{"compound": "cubic gallium(III) nitride", "method": "HSE06@PBE", "calculated band gap [eV]": 2.9, "measured": "band gap 3.3 eV (zincblende, 0 K)"}
{"compound": "Au2Ge", "space_group": "P63/mmc", "method": "DFT-PBE", "calculated band gap [eV]": 0.0}